Simulation summary

Compound; Symmetry; Case; Method; N(E) within ~0.2 eV of EF [states/eV per atom]
Bi2HgSn2; P4/mbm, No. 127; (100) facet, d_slab = 12.9 Å; PBEsol; 0.356
AgMo5; P2/m, No. 10; (100) facet, d_slab = 5.3 Å; HISS; 0.553
Sn3P4; R-3m; (11-20) surface, 6.1 Å film; AM05; 0.425
V5Ge; Cmmm; (010) surface, 12.2 Å film; HSEsol+SOC; 0.597